First-principles data

CaYCuTe₃ (010) (P2₁/m, No. 11) (film 8.4 angstroms in thickness) was studied in r2SCAN, where its E_surf equals 0.6 J m⁻².
Ta₂Ti₃C₅ (010) (Immm, No. 71) (film 4.4 angstroms in thickness) was studied in PBEsol, where its E_surf equals 2.1 J m⁻².
InGa₄As₂Sb₃ (11-20) (R3m, No. 160) (film 8.5 angstroms in thickness) was studied in PBEsol, where its E_surf equals 0.5 J m⁻².
Within HSE06, Mg₂MnSe₃ (100) (Imm2, No. 44) (film 8.4 angstroms in thickness) (remark: not the ground state) is found to have an E_surf of 0.5 J m⁻².
Within LDA, Hf₂PdGe₂ (100) (P4/mbm, No. 127) (film 6.5 angstroms in thickness) (remark: doubtful: it includes the strain energy of another functional's geometry) is found to have an E_surf of 2.1 J m⁻².
Cr₂ZrS₄ (001) (C2/m, No. 12) (film 10.8 angstroms in thickness) was studied in LDA (remark: doubtful: it includes the strain energy of another functional's geometry), where its E_surf equals 0.6 J m⁻².
PdNi₂Al₃ (101) (P4/mmm, No. 123) (film 8.3 angstroms in thickness) was studied in optB86b-vdW (remark: doubtful: it includes the strain energy of another functional's geometry), where its E_surf equals 2.2 J m⁻².
Within r2SCAN, RuCo₂Ni (11-20) (R3m, No. 160) (film 6.3 angstroms in thickness) (remark: doubtful) is found to have an E_surf of 2.4 J m⁻².